{"compound": "ordered Cs₀.₅Rb₀.₅LaO₂", "space_group": "P6̄m2", "system": "-2% uniaxial strain along [1-100]", "method": "DD-RSH-CAM", "strong-absorption edge at α = 10 × 10⁴ cm⁻¹ [eV]": 6.655, "reflectance R at λ = 589 nm [%]": 8.691, "refractive index at a wavelength of 589 nm": 1.836, "extinction coefficient at 589 nm": 0.000, "refractive index at a wavelength of 193 nm": 2.260, "extinction coefficient at 193 nm": 0.096}
{"compound": "FeCo₃Si₂", "space_group": "C2/m", "system": "C2/m order with 41% unlike pairs", "method": "r²SCAN", "remark": "doubtful", "formation energy from the elements [eV atom⁻¹]": -0.3}
{"compound": "Fe₄Pt₃Mn", "space_group": "C2/m", "method": "PBEsol", "volume per atom [A^3/atom]": 13}
{"compound": "ZrMoWO₈", "space_group": "Cm", "system": "at 12 GPa", "method": "PBEsol", "volume per atom [A^3/atom]": 12}